compound & symmetry & case & functional & remark & result \\
\hline
bixbyite-In$_{2}$O$_{3}$(001)/a-Al$_{2}$O$_{3}$ heterostructure & - & Al atom (bonded to 4 O at 1.73 to 1.85 Å; 1.9 Å from the defect's centre; 0.9 Å into the amorphous Al2O3 from the interface) at an O vacancy (charge +2; 0.1 Å into the amorphous Al2O3 from the interface) in a stack & r²SCAN ΔSCF on HSE06 geometries & atoms' shifts narrowly missed their lab check; one small model of the interface; includes a wider rearrangement of the stack; the frozen core made Al's shifts 12% off in test molecules & Al 2p binding energy shift relative to the average inside the defect-free amorphous Al$_{2}$O$_{3}$ 0.56 eV \\
Ru & P6$_{3}$/mmc & freestanding (11$\bar{2}$0) thin film (t = 0.68 nm), 5 atomic layers thick, top surface covered by an ordered oxygen overlayer at 5 atoms nm⁻², T = 300 K, current ∥ [0001] & PBEsol on rescaled r²SCAN geometries & not checked against measurements; functionals differ widely on its moments & ballistic-limit G/W (chemical potential shift Δμ = -0.2 eV) 6.77 G₀/nm; ballistic-limit G/W (chemical potential shift Δμ = -0.1 eV) 7.86 G₀/nm; ballistic-limit G/W (chemical potential shift Δμ = +0.1 eV) 8.84 G₀/nm; ballistic-limit G/W (chemical potential shift Δμ = +0.2 eV) 8.32 G₀/nm \\
Mg_Ir at the Σ3 (111)[1$\bar{1}$0] STGB in CsCl-type IrAl & - & preferred segregation site, areal solute density 1/0.62 nm⁻² & r2SCAN meta-GGA & - & shortest Mg–Ir interatomic distance involving the solute 2.48 Å; shortest Mg–Al interatomic distance involving the solute 2.64 Å; Mg solute charge from Bader analysis 1.55 e; Voronoi volume of the Mg solute 16.0 Å³ \\
GaAs & - & Au$_{Ga}$ defect, charge +1, spin 3/2, about C3v symmetry, nucleus: As with 4 Ga at 2.45 to 2.46 Å, 6.19 Å from the atom with the most spin, mean of 6 alike & r²SCAN on HSE06 geometries & the ground state is unsure & ⁷⁵As NQCC 9.98 MHz; spin density integrated over the atom's Voronoi cell 0.043 electrons \\
reactant-complex minimum on the gas-phase potential energy surface for the protolysis MoF$_{5}$ + HN(CH$_{3}$)$_{2}$ → Mo(N(CH$_{3}$)$_{2}$)F$_{4}$ + HF & - & 2S+1 = 2 & ωB97X-D3(BJ) & - & d(H–F) for the bond formed by the reaction 2.30 Å; hydrogen-fluorine bond order from Mayer analysis for the bond that the reaction forms 0.00 \\
amorphous Si$_{3}$N$_{4}$ with 4.3 NH$_{2}$/nm² and 4.3 NH/nm² & - & band of the rock of CH3 bonded to Si (mixed with the antisymmetric Si-N stretch of N bonded to three Si; skeletal bend at Si bonded to three C and N; the 2nd highest in wavenumber of 4 such; one mode per cell) at the reacting site after the step N-H* + SiMe3(NMe2) → N-SiMe3* + HNMe2, 1.2 nm² supercell & rev-vdW-DF2 & such values missed their lab check in r2SCAN+rVV10; one small patch, and a learned potential made the glass; the product may have lower forms & ν̃_harm 773 cm^-1 \\
the reaction MoO2Cl2* → MoO2Cl* + Cl* on Si-terminated tetragonal MoSi2(112) precovered with 5.6 I per nm² & - & 1.24 nm² cell & rev-vdW-DF2 & this method missed its lab check on clean surfaces' barriers; the surface itself rearranges; the layer rearranges into a higher form than its reference, and a lower one may exist; the search may have missed a lower arrangement of the layer; only an estimate, as no saddle converged; further bonds break past the saddle & forward barrier E$_{a}$,fwd, referenced to the adsorbed reactant 0.50 eV; saddle-point energy with respect to the gaseous reactant -1.18 eV; change in transition-state energy from the clean surface, with both energies relative to the gas 1.59 eV \\
ordered In$_{0.5}$Al$_{0.5}$P & P$\bar{4}$m2 & Cl$_{i}$ defect & r2SCAN meta-GGA & - & shortest Cl–P separation, defect charge +1 2.19 Å; shortest Cl–Al separation, defect charge 0 2.14 Å; shortest Cl–Al separation, defect charge -1 2.33 Å \\
(110) surface of germanium with every outermost atom terminated by a single hydrogen atom & - & etch step (*Ge)(*GeH)2Ge(OCH3) + HCl(g) → (*Ge)(*GeH)GeCl(OCH3) + *GeH2 (HCl breaking the Ge-Ge chain bond), 1.36 nm² supercell & transition-state theory on rev-vdW-DF2//r²SCAN+rVV10 & r2SCAN+rVV10 missed its lab check on barriers & log10 of the reaction rate per free site in s⁻¹ from the gas phase at 1 Torr and 25 °C -19.6; log10 of the reaction rate per free site in s⁻¹ from the gas phase at 1 Torr and 250 °C -9.9; log10 of the reaction rate per free site in s⁻¹ from the gas phase at 1 Torr and 600 °C -4.6; log10 k (k in s⁻¹, reaction from the adsorbed state, 25 °C) -15.1; log10 k (k in s⁻¹, reaction from the adsorbed state, 250 °C) -3.1; log10 k (k in s⁻¹, reaction from the adsorbed state, 600 °C) 3.3 \\
AlN & - & Ge$_{Al}$–Vac$_{N}$ center, total magnetic moment 1 μB for q = -1 and 0 μB for q = -2, metastable configuration at q = -2 & HISS & one charge is never the lowest (negative U); a lower electronic state was found; such barriers missed their lab check, and real ones can be far lower & classical electron trapping barrier from configuration-coordinate potential energy curves, defect charge -1 before capture 0.01 eV; electron capture barrier from Marcus theory (initial charge state -1) 0.01 eV \\
amorphous Ga-Zn-O with Ga:Zn = 1:2 & - & O atom (neighbours Ga at 1.81 Å (which has 4 O), Zn at 1.94 Å (4 O), Zn at 2.02 Å (4 O), Zn at 2.21 Å (4 O)), defect-free quenched configuration #4, spectral broadening 1 eV, measured ZnO peak used as the energy calibration standard & r²SCAN with half a core hole & not checked against measurements; a learned potential made the glass & O K-edge absorption cross section at the 1st of 3 peaks 1.06 Mb; O K-edge XAS intensity at the top of peak 2 of 3 (as a cross section) 1.26 Mb; peak absorption cross section σ$_{peak}$ at the oxygen K edge (3rd peak out of 3) 0.83 Mb \\
non-crystalline In–Ga–Zn oxide with [In]:[Ga]:[Zn] = 1:4:1 & - & O atom (neighbours Ga at 1.89 Å (which has 4 O), Ga at 1.98 Å (4 O), Ga at 1.98 Å (4 O), In at 2.57 Å (5 O); 2.51 Å from the defect) at an O vacancy (charge +2; the missing O was bonded to 2 In and 1 Ga; nearest metals Ga at 2.2 Å, In at 2.5 Å, In at 2.6 Å, Ga at 3.1 Å and In at 3.4 Å) & r²SCAN with half a core hole & such values missed their lab check; a learned potential made the glass & O K-edge onset energy relative to that of the same atom in the defect-free cell -0.67 eV; change in oxygen K-edge X-ray absorption centroid energy from that of the same atom without the defect -0.34 eV \\